PET-OMAD-S (machine-learned potential) predicts that the (100) facet of orthorhombic Rb<sub>2</sub>MgClBr<sub>3</sub> (#71) (slab thickness = 5.0 Å) has a surface energy γ of 0.15 J/m^2.

DFT-HSE06 gives Bi substituting for Hg in triclinic Cd<sub>2</sub>HgS<sub>3</sub> (#1) (substitution level 1/6) a theoretical width of the largest electronic gap close to E<sub>F</sub> of 1.580 eV and a theoretical energy gap between occupied and unoccupied states of 0.000 eV.

DFT-PBEsol gives the (001) facet of cubic CuTeSe (#198) (slab thickness = 6.3 Å) a surface energy γ of 0.23 J/m^2.

DFT-PBEsol gives orthorhombic ordered YPt<sub>5</sub>Al<sub>1.5</sub>Ga<sub>0.5</sub> (#38) a V/N of 15.6 Å³ per atom.

DFT-r2SCAN gives monoclinic Ba<sub>2</sub>C<sub>2</sub>Cl (#15) (remark: doubtful: the average over energy may be far from the value at the Fermi level itself, and can even change the other way) an average DOS within approximately ±0.4 eV of the Fermi level of 0.362 states/eV per atom.

SevenNet-0 (machine-learned potential) gives triclinic In<sub>3</sub>Ga<sub>3</sub>PAs<sub>5</sub> (#1) a longitudinal sound velocity v<sub>l</sub> (polycrystalline) of 3.983 km s⁻¹, an aggregate shear-wave velocity V<sub>S</sub> of 2.087 km s⁻¹ and a θ<sub>D</sub> from the mean sound velocity of 234.7 K.

HISS predicts that the (110) surface of TaFe (Pm-3m) (10.7 Å film) has a total magnetic moment per atom of 0.48 Bohr magnetons per atom.

r2SCAN+SOC gives Rh substituting for vanadium in A15 V<sub>3</sub>Au (#223) (substitution level 1/24) an average DOS within approximately ±0.4 eV of the Fermi level of 1.256 states/eV per atom.

DFT-HSE06 gives a neutral Ti monovacancy (site 1 of 2) in monoclinic Ti<sub>6</sub>C<sub>5</sub>O (#12) (36 atoms/cell) an average DOS within approximately ±0.4 eV of the Fermi level of 0.134 states/eV per atom.

MACE-MPA-0 (machine-learned potential) gives the (110) surface of Zr2TiNi (P4mm) (6.5 Å film) a surface energy γ of 1.47 J/m^2.

DFT (LDA) predicts that wolframite-type InVO<sub>4</sub> (#13) has a theoretical width of the largest electronic gap close to E<sub>F</sub> of 1.653 eV and a theoretical energy gap between occupied and unoccupied states of 1.653 eV.

HLE16 gives monoclinic Al<sub>2</sub>Se<sub>3</sub> (#8) a direction-averaged hole mass m<sub>h</sub> (harmonic mean) of 1.319 mₑ.

r2SCAN+D3(BJ) gives the (101) facet of tetragonal LaZnPO (#129) (slab thickness = 3.6 Å) a valence band maximum below the vacuum level of 4.04 eV.

DFT-PBEsol gives zircon-type YAsO<sub>4</sub> an average high-frequency dielectric constant of 3.648, a n<sub>avg</sub> (long-wavelength limit, mean over directions) of 1.910 and a refractive index difference n<sub>e</sub> − n<sub>o</sub> of 0.137.

GAM gives neutral H in an interstitial position in cubic Cu<sub>3</sub>BiO<sub>4</sub> (#223) (32-site supercell, all Δμ = 0 relative to the elemental phases) (remark: doubtful: it includes the strain energy of another functional's geometry) a formation energy E<sub>f</sub> of 0.51 eV.

DFT-PBEsol predicts that tetragonal CaLa<sub>2</sub>ThN<sub>4</sub> (#139) has a G<sub>VRH</sub> of 64.45 GPa, an E<sub>VRH</sub> of 166.5 GPa, a single-crystal elastic constant C11 of 221.2 GPa, a single-crystal elastic constant C12 of 109.0 GPa, a single-crystal elastic constant C13 of 90.77 GPa and a single-crystal elastic constant C33 of 184.7 GPa.

DFT-r2SCAN gives monoclinic ordered NaLuSe<sub>1.25</sub>S<sub>0.75</sub> (#8) a direction-averaged hole mass m<sub>h</sub> (harmonic mean) of 0.455 mₑ and a mixing enthalpy with respect to R-3m NaLuSe<sub>2</sub> and R-3m NaLuS<sub>2</sub> of 9.112 meV/atom.

PET-OMat-S (machine-learned potential) gives a neutral W-on-Zn antisite in tetragonal W<sub>2</sub>Ir<sub>3</sub>Zn (#123) (24-site supercell, all Δμ = 0 relative to the elemental phases) a formation energy E<sub>f</sub> of 0.88 eV.

DFT-r2SCAN gives a neutral Sr vacancy (site 2 of 2) in NaSr2InBr6 (R3) (30-atom cell) an average outward relaxation of the first-neighbor shell around the defect of 0.065 angstrom and a largest atomic shift in the host crystal of 2.302 angstrom.

DFT-r2SCAN predicts that a neutral As monovacancy (site 5 of 6) in orthorhombic ordered Ga<sub>0.375</sub>Al<sub>0.625</sub>As (#25) (64 atoms/cell) has an average outward relaxation of the first-neighbor shell around the defect of -0.238 angstrom and a largest atomic shift in the host crystal of 0.306 angstrom.

MACE-MPA-0 (machine-learned potential) predicts that Ba substituting for K in trigonal ordered K<sub>0.5</sub>Na<sub>0.5</sub>CdSb (#164) (substitution level 1/4) has a substitutional energy of -1.12 eV.

r2SCAN+rVV10 predicts that Pb substituting for Bi in monoclinic ordered BiSbSe<sub>0.5</sub>Te<sub>2.5</sub> (#12) (substitution level 1/6) has a substitutional energy of 0.14 eV.

DFT-r2SCAN gives Ir substituting for Fe (site 1 of 2) in h-Fe<sub>3</sub>O<sub>4</sub> (#63) (substitution level 1/18) (remark: not the ground state; doubtful: the cells may differ in a second way, such as a distortion that only some of them made, so their differences needn't come from the stated change) an a of 2.962 angstrom, a unit cell dimension b of 9.751 angstrom, a length of lattice vector c of 9.724 angstrom, an avg. dopant–NN distance (6 neighbors) of 2.056 angstrom and a change in average atomic volume of 2.077 %.

DFT-r2SCAN predicts that the (001) facet of orthorhombic ScPdIn<sub>2</sub> (#63) (slab thickness = 3.6 Å) has a surface energy γ of 1.35 J/m^2.

DFT-HSE06 gives orthorhombic SnSi<sub>3</sub>CGe<sub>3</sub> (#25) an average DOS within approximately ±0.4 eV of the Fermi level of 0.094 states/eV per atom.

r2SCAN+rVV10 gives VSnPt2Se8 (P2/m) an average DOS within approximately ±0.4 eV of the Fermi level of 0.340 states/eV per atom, a spin polarization near the Fermi level of 41.04 % and a largest atomic spin magnetic moment of 1.681 μ_B.

DFT-r2SCAN gives the (001) facet of monoclinic LiAs (#14) (slab thickness = 9.4 Å) an EA of 2.90 eV.

PBEsol+DMFT gives Mo substituting for Ga in α-AgGaO2 (R-3m) (1 in 7) a largest persistent d-electron local moment in the paramagnet of 2.750 μ_B and a maximum equal-time d-shell moment of 2.926 μ_B.

DFT-r2SCAN gives orthorhombic CuAu<sub>5</sub>Ag<sub>2</sub>In<sub>6</sub>Sn<sub>2</sub> (#42) a V/N of 20.8 Å³ per atom.

DFT-r2SCAN predicts that the (110) surface of InGaBi2 (C2/m) (4.3 Å film) (remark: doubtful: it includes the strain energy of another functional's geometry) has a surface energy γ of 0.25 J/m^2.

DFT (LDA) gives the (010) facet of monoclinic BaZnIn (#12) (slab thickness = 10.0 Å) an average DOS within approximately ±0.2 eV of the Fermi level of 0.656 states/eV per atom.

DFT-HSE06 gives a neutral Cd-on-Mg antisite (site 2 of 2) in Mg2CdZn3S6 (Cm) (24-atom cell, from the pure elements) a formation energy E<sub>f</sub> of 1.66 eV.